At the HSE06+D3 level, GaScN2 (P-3m1) shows a mass density of 4.920 g/cm3, a mean nearest-neighbour (NN) spacing of 2.062 Å, a cell parameter a of 3.572 Å, a unit cell dimension c of 8.715 Å and a mean distance between the scandium site and the 5 closest atoms of 2.131 Å.
At the WC level, CoPt<sub>2</sub>Cu (P4/mmm) shows a net spin moment of 0.6 μ_B/atom.
According to GGA-PBEsol, Nb<sub>5</sub>Ta<sub>4</sub>Co (P4/mmm) (on the lattice of Nb5Mo4Co) has a reflectivity R(λ = 589 nm) of 66.38 %, a refractive index at 589 nm of 2.573, a k (589 nm) of 4.225, a refractive index at 193 nm of 1.281 and a k (193 nm) of 3.277.
At the r²SCAN+rVV10 level, ZrCo<sub>3</sub>Ge<sub>2</sub>Si<sub>2</sub> (Pm) shows a calculated band gap of 0.0 eV.